Computed values

Crystal & Space group & System & Theory & Result \\
\hline
cubic BP & - & +3% shear, axes [110] and [001] & mBEEF & energy relative to the unstrained cell 6.622 meV/atom; shear stress 6.142 GPa \\
Lu2O2Te & P-3m1 & -0.5% biaxial strain in the (10-10) plane & DFT (PBEsol) & energy relative to the unstrained cell 0.588 meV/atom; mean in-plane stress, positive in tension -1.089 GPa \\
infinite-layer CaCuO2 & - & ε_biax = -1.6% in the (110) plane & PET-OMat-S (machine-learned potential) & energy relative to the unstrained cell 5.241 meV/atom; mean in-plane stress, positive in tension -4.470 GPa \\
Sr2PtH4 & I4/mmm & -1% biaxial strain in the (001) plane & SevenNet-l3i5 (machine-learned potential) & energy relative to the unstrained cell 0.829 meV/atom; mean in-plane stress, positive in tension -0.901 GPa \\